Within HSE06 hybrid DFT, oxygen vacancy (V_O) close to the interface between amorphous Al₂O₃ and amorphous InGa₃Zn₂O₈ (4.9 Å into the amorphous InGa3Zn2O8 from interface 1, at a site bonded to 1 Ga + 1 In + 1 Zn) (remark: one site in one model) is found to have a net spin moment (charge state +2) of 0.00 μB and a shortest distance across the vacancy, Zn-In (charge state +2) of 3.44 Å. An O atom (bonded to 2 In and 1 Ga; 2.56 Å from the defect) at an O vacancy holding one H (charge -1; as H on metal; the missing O was bonded to 3 In; nearest metals In at 1.8 Å, In at 1.9 Å, In at 2.1 Å, Ga at 3.5 Å and In at 3.7 Å) in In-Ga-Zn oxide (amorphous, 3:1:1 metal atomic ratio) was studied in r2SCAN meta-GGA (remark: such values missed their lab check; a learned potential made the glass; it may ionize in a larger cell; metals trap two of the electrons, and in HSE06 such forms are almost never as stable as charge +1), where its quadrupole coupling C_Q of ¹⁷O equals 5.31 MHz and its field-gradient asymmetry η equals 0.64. an extra In atom in amorphous Si2N2O (charge +1, mean over cells) was studied in r2SCAN meta-GGA (remark: a learned potential made the glass), where its Bader charge of In (at the transition state of migration) equals 1.16 e, its net spin moment (at the transition state of migration) equals 0 μB, its distance from In to its nearest atom (at the transition state of migration) equals 2.08 Å and its strain energy of the glass (at the transition state of migration) equals 4.94 eV. Sb substituting for Si at the coincidence interface of C54 TiSi2(001) with Si-terminated 3C-SiC(111) (substituting on the most compressed Si site, one solute atom per 0.59 nm², matched at 3:7 surface cells, rotated by 10.7°, SiC strained by 1.6% and 1%, with a the shortest axis and c the longest) was studied in r2SCAN meta-GGA (remark: not checked against measurements; an idealized interface, with no sites tried inside the SiC), where its segregation energy from a substitutional site in bulk TiSi2 (negative if bound) equals 0.26 eV. Within ωB97M-V/SMD//B3LYP-D4, the first transition state in the aqueous cleavage of the Si-O bond of Si(CH3)(OH)2-OSiH3 (a cluster model of a low-k organosilicate) by water (helped by NH3) (3 further explicit waters, etchant at 1 mol/L, associative path; at this point: Si-O forms and H transfer) is found to have a Si-O Wiberg bond order (bond to the leaving group) of 0.55, an intrinsic atomic orbital charge on the central Si of 1.77 e, an intrinsic atomic orbital charge on the leaving O of -1.04 e and a Si-O Wiberg bond order (forming bond) of 0.44. Within r2SCAN meta-GGA, interstitial Mn in rutile SnO2 in P42/mnm (in the lowest form on its migration path) (remark: the supercell may bias an open shell's anisotropy; not checked against measurements) is found to have a lowest principal value of the elastic dipole (positive if it expands the crystal) (charge +3, Fermi level at the valence band top) of 8.1 eV, a middle principal value of the elastic dipole (positive if it expands the crystal) (charge +3, Fermi level at the valence band top) of 10.8 eV and a highest principal value of the elastic dipole (positive if it expands the crystal) (charge +3, Fermi level at the valence band top) of 17.8 eV. Within r2SCAN+rVV10, one Ag atom on a free-standing trigonal-prismatic (1H) WS₂ monolayer missing one S atom from its upper face (where it lands from below) is found to have a Bader charge of Ag of 0.46 e, a Hirshfeld moment of Ag of 0.16 μB, a net spin moment of 1 μB, a shortest Ag-S distance of 2.62 Å and a shortest Ag-W distance of 3.41 Å. the gas-phase reaction MoCl5 + Si(OOH)(OSiH3)3 → Mo(OOSi(OSiH3)3)Cl4 + HCl (second reactant: a molecular model of a hydroperoxide; surface modeled: silica) was studied in ωB97M-V//ωB97X-D3(BJ) (remark: not checked against measurements; the new group bends back onto the metal, which a surface may not allow), where its reaction enthalpy at 298 K equals -39.2 kJ/mol, its Gibbs energy of reaction at 100 °C and 1 bar equals -13.3 kJ/mol, its Gibbs energy of reaction at 200 °C and 1 bar equals -6.3 kJ/mol, its Gibbs energy of reaction at 300 °C and 1 bar equals 0.6 kJ/mol and its Gibbs energy of reaction at 400 °C and 1 bar equals 7.3 kJ/mol.